Experiment gives unstrained BeS (F-43m) a band gap of 5.5 eV.
Task: estimate the HSE06+D3 result for BeS (space group P-3m1) (-3% biaxial strain in the (0001) plane, other dimensions held).
Answer: theoretical band gap 4.47 eV

Q: What does RS-DDH give for MgZn2Cl6 (space group C2/m) (using the MgCd2Cl6 cell parameters)?
A: The theoretical band gap is 6.79 eV.